amorphous SrTiO3 network, reaction Ti-O + H2 → Ti-H + H-O of one molecule with one Ti-O bond, for one 1.74 Å bond taken as typical, with O (coordinated to 1 Ti and 3 Sr, at 111°, 127° and 142° to the bond) displaced from the attacked Ti (5-fold coordinated by O) by r2SCAN+rVV10 (remark: barely checked against measurements; a learned potential made the glass; other bonds change too; probably about 0.2 eV too low, to judge by coupled cluster on molecules; the search is unsure in glasses with a metal; reducing the cations instead may be far more favourable; includes the molecule's move from another atom, where it may react more easily; the attacked bond doesn't fully break) → activation energy Ea from the lowest-energy pre-reaction state at the bond 1.07 eV
AlF3 in amorphous form, ligand transfer F* + Sn(acac)2 → acac* + SnF(acac), which hands acac to a top Al atom (originally bonded to 5 F), 1.39 nm² surface cell by rev-vdW-DF2//r2SCAN+rVV10 (remark: r2SCAN+rVV10 missed its lab check on barriers; a higher saddle may lie on the way; a lower path may exist; one site of one small amorphous model; the barrier may be largely the molecule's release from another site; the saddle may be that of another motion) → barrier height measured from the adsorbed state 2.23 eV, transition state energy with respect to the separated reactants 0.16 eV, barrier for the reverse step, starting from the adsorbed products 1.40 eV
NH2/NH-terminated β-Si3N4(0001) (6.0 NH2 nm⁻², 6.0 NH nm⁻²), reaction N-H* + SiHCl3 → N-SiHCl2* + HCl (first ligand exchange), 1.50 nm² surface cell by r2SCAN+rVV10 (remark: this method missed its lab check on barriers; a lower path may exist) → ΔE‡ (from the adsorbed state) 0.38 eV, overall energy barrier including desorption (largest rise from any state to a later one) 0.63 eV
(101)-oriented alpha-cristobalite SiO2 with a silanol number of 4.9 OH/nm2 (all single silanols), reaction Ge-O-H* + Ti(OMe)4 → Ge-O-Ti(OMe)3* + MeOH (next cycle's ligand exchange; following O-H* + GeCl4 → O-GeCl3* + HCl and then O-GeCl3* + H2O → O-GeCl2(OH)* + HCl and then O-GeCl2(OH)* + H2O → O-GeCl(OH)2* + HCl and then O-GeCl(OH)2* + H2O → O-Ge(OH)3* + HCl; the grafted Ge is bonded to one O of the surface), 1.63 nm² supercell by RPBE//r2SCAN+rVV10 (remark: r2SCAN+rVV10 missed its lab check on barriers) → intrinsic activation energy (adsorbed state to transition state) 0.39 eV, TS energy relative to isolated reactants 0.77 eV, ΔE‡_rev (adsorbed products → TS) 0.56 eV, overall energy barrier including desorption (largest rise from any state to a subsequent one) 0.77 eV
otherwise Cl-covered Ge(001) with a (2×1) reconstruction, reaction Si3H8(g) → Si2H5* + SiH3* (dissociative adsorption) at the two atoms of one dimer (bare Ge and bare Ge), 2.56 nm² surface cell by r2SCAN+rVV10 (remark: this method missed its lab check on barriers; one fragment hasn't reached its own site) → ΔE‡ (from the adsorbed state) 0.46 eV, Ea,overall (largest energy increase from any state to a later one) 0.46 eV
bare Si0.5Ge0.5(100), with buckled dimers (p(2×2)), etch step NF3(g) → F (on 1 Si) + NF2 (on 1 Ge) (NF3 breaking its N-F bond), 1.22 nm² cell by rev-vdW-DF2//r2SCAN+rVV10 (remark: not checked against measurements; one random arrangement of the alloy) → barrier height ΔE‡ above the adsorbed pre-reaction complex 0.08 eV, TS energy relative to isolated reactants -0.10 eV, backward activation energy Ea,b 3.63 eV, overall activation barrier ΔE‡ (largest uphill difference between any state and a subsequent one) 0.08 eV
amorphous Si2N2O surface with 1.7 NH2/nm², 3.4 OH/nm² and 3.4 NH/nm², etch step (*N)(*O)2SiF + HF(g) + HF(g) → (*N)(*O)SiF2 + *OH + HF(g) (HF breaking the Si-O back bond, with a second HF as the proton's relay), bond cleavage at the Si initially bound to F (1.59 Å), O (1.62 Å), O (1.62 Å) and N (1.70 Å), the broken bond being 1.62 Å long, 1.18 nm² cell by rev-vdW-DF2//r2SCAN+rVV10 (remark: r2SCAN+rVV10 missed its lab check on barriers; its edge-sharing tetrahedra may be unusually reactive; one patch of a glass that a learned potential made; one site of one small amorphous model; the surface is metastable, as it has a lower form) → barrier height ΔE‡ above the adsorbed pre-reaction complex 1.18 eV, TS energy relative to isolated reactants -0.29 eV, ΔE‡_rev (adsorbed products → TS) 0.69 eV
diamond(100)-(2×1) surface whose dimer atoms each carry one H, etch step (*C)2CH2 + H(g) → (*C)CH3 + *C• (H• breaking the C-C back bond; once the site has reacted with 1 H2), 1.01 nm² surface cell by RPBE//r2SCAN+rVV10 (remark: r2SCAN+rVV10 missed its lab check on barriers; semilocal DFT tends to lower or remove radicals' barriers) → barrier height measured from the adsorbed state 1.40 eV, transition state energy with respect to the separated reactants 1.48 eV, activation barrier in the reverse direction 1.34 eV, Ea,overall (largest rise from any state to a later one) 1.48 eV